Calculated properties

- Al(C2H5)2Cl adsorbate on the Al/Ir-terminated IrAl(110) facet: detailed balance with unit sticking on optB88-vdW//rev-vdW-DF2 (remark: the same calculation in rev-vdW-DF2 missed its lab check on binding energies) log10(k_des/s⁻¹) at 200 °C -2.7, log10(k_des/s⁻¹) at 300 °C 1.0
- Al(Me-amd)Cl2 adsorbed on Al-terminated θ-CuAl2(001), Me-amd: N,N'-dimethylacetamidinate: detailed balance with unit sticking on rev-vdW-DF2 (remark: this method missed its lab check on binding energies) log10(k_des/s⁻¹) at 200 °C 1.5
- SiCl2I2 adsorbed on the NiSi (010) facet terminated by nickel and silicon (b axis shortest, c axis longest): detailed balance with unit sticking on rev-vdW-DF2 (remark: this method missed its lab check on binding energies) log10(k_des/s⁻¹) at 200 °C 8.2, log10(k_des/s⁻¹) at 300 °C 9.6, log10(k_des/s⁻¹) at 400 °C 10.6
- CH3NC(CH3)NCH2 on Al-terminated Ni2Al3(10-11): detailed balance with unit sticking on rev-vdW-DF2 (remark: this method missed its lab check on binding energies) log10(k_des/s⁻¹) at 200 °C -23.0, log10(k_des/s⁻¹) at 300 °C -15.6, log10(k_des/s⁻¹) at 400 °C -10.4
- SiF4/Ir(100) adsorption system: detailed balance with unit sticking on rev-vdW-DF2 (remark: this method missed its lab check on binding energies) log10(k_des/s⁻¹) at 200 °C 13.1, log10(k_des/s⁻¹) at 300 °C 13.3, log10(k_des/s⁻¹) at 400 °C 13.4
- N(CH3)3 adsorbed on the Al/Cu-terminated (001) surface of η2-CuAl, indexed with b < c < a: detailed balance with unit sticking on rev-vdW-DF2 (remark: this method missed its lab check on binding energies) log10(k_des/s⁻¹) at 200 °C 4.7, log10(k_des/s⁻¹) at 300 °C 6.7, log10(k_des/s⁻¹) at 400 °C 8.2
- Al(N(CH3)2)2F adsorbate on the Al-terminated ZrAl3(110) surface (D0₂₃ structure): detailed balance with unit sticking on r²SCAN+rVV10//rev-vdW-DF2 (remark: the same calculation in rev-vdW-DF2 missed its lab check on binding energies) log10(k_des/s⁻¹) at 200 °C -14.9, log10(k_des/s⁻¹) at 300 °C -8.9, log10(k_des/s⁻¹) at 400 °C -4.7
- RuO4 adsorbate on the Al/Ru-terminated RuAl(110) facet: detailed balance with unit sticking on optB88-vdW//rev-vdW-DF2 (remark: the same calculation in rev-vdW-DF2 missed its lab check on binding energies) log10(k_des/s⁻¹) at 200 °C -53.0, log10(k_des/s⁻¹) at 300 °C -40.7, log10(k_des/s⁻¹) at 400 °C -32.1